DFT results

crystal, system, theory, remark, adsorption energy before reaction (negative if bound) [eV], reaction energy (from the separated reactants to the product) [eV]
Si(100)-(2×1):F with one F on each dimer atom, "etch step F2(g) → F (on a further Si) + F (on a further Si and a further Si), with the surface's Si-Si parted (the first reaction of F2 near the Si-Si back bond of (*Si)SiF3; once the site has reacted with 2 F2), in-plane supercell area: 1.18 nm2", HSE06-D3(BJ)//r²SCAN+rVV10, not checked against measurements, -0.05, -5.53